Simulation summary

With GGA-PBE, we obtain for CuZnO2 (P3m1) an elastic Debye temperature of 351.9 K.
Calculations on In2BSb3 (I-4m2) with PET-OMAD-S (machine-learned potential) yield a lowest optical phonon at the zone centre (negative if imaginary) of 36.86 cm⁻¹.
Calculations on WReO6 (P4/mmm) (at 8 GPa) with GGA-PBEsol yield a density of states within about 0.2 eV of the Fermi level of 0.159 states/eV per atom.
Calculations on ZrTaSi2 (Cmmm) with GGA-PBE yield a mean Fermi velocity of 5.063 10⁵ m/s.
With PET-OMat-S (machine-learned potential), we obtain for the cobalt germanide CoGe (R-3m) a volume of 12.9 Å³/atom.
With GGA-PBEsol, we obtain for Mg3SbH3 (Pm-3m) (remark: without LO-TO splitting) a highest zone-center phonon frequency of 567 cm-1.
Calculations on L12 Fe3Pt (Pm-3m) with MACE-MPA-0 (machine-learned potential) (remark: without LO-TO splitting) yield a highest zone-center phonon frequency of 211 cm-1.
Calculations on the tungsten molybdenum sulfide WMoS4 (P-6m2) (+1.5% biaxial strain in the (0001) plane) with r2SCAN+rVV10 yield a volume of 18.5 Å³/atom.
With PET-MAD-S 1.6 (machine-learned potential), we obtain for the titanium tantalum carbide Ti3Ta5C4 (P3m1) a formation energy of -0.68 eV/atom.
With r²SCAN, we obtain for NaTlNi2O3 (P212121) a net magnetic moment of 0.00 μB/atom.
With GGA-PBEsol, we obtain for NaSnSb (P63mc) a bulk modulus of 24 GPa.
With PET-OMat-S (machine-learned potential), we obtain for the Sr-Al compound SrAl2 (Fd-3m) (on the lattice of BaAl2) a longitudinal speed of sound in a polycrystal of 4.922 km/s, a transverse speed of sound in a polycrystal of 3.252 km/s and an elastic Debye temperature of 357.9 K.
Calculations on Ca3P2As4I4 (P3m1) with AM05 yield a volume of 33.4 Å³/atom.
With DFT-LDA, we obtain for the hafnium zirconium titanium nitride Hf2ZrTi2N5 (R3m) (-1.5% biaxial strain in the (0001) plane) a strain normal to the (0001) plane of 1.269 %.
With DFT-LDA, we obtain for the barium zinc nitride Ba2ZnN2 (I4/mmm) a theoretical band gap of 0.41 eV.
Calculations on ScGe2SbSe5 (P3m1) with DFT-LDA yield a theoretical smallest direct gap of 0.647 eV.